Calculated properties

## trigonal BeZnSeTe in P3m1
PET-OMat-S (machine-learned potential) results
volume: 23.2 Å³/atom

## Hg6Se4TeS in Cm
PET-OMat-S (machine-learned potential) results
volume: 31.1 Å³/atom